First-principles data

Hf2Si on Si(110), with Pt segregation / r²SCAN with HSE06 band edges (remark: this method failed its lab check) / electron barrier height: 0.58 eV / hole barrier height: 0.54 eV
P63/mmc Tc(10-10) on P-3m1 Ag2BaS2(10-11) / r²SCAN+rVV10 with HSE06 band edges (remark: this method failed a lab check: a barrier's change between two metals on one substrate) / electron barrier height: -0.14 eV / hole barrier height: 2.13 eV
TiRu on Si(100) / r²SCAN with HSE06 band edges (remark: this method failed its lab check) / electron barrier height: 0.46 eV / hole barrier height: 0.66 eV
PtSn2 on 4H-SiC(000-1) / r²SCAN with HSE06 band edges (remark: this method failed its lab check) / electron barrier height: 1.30 eV / hole barrier height: 1.83 eV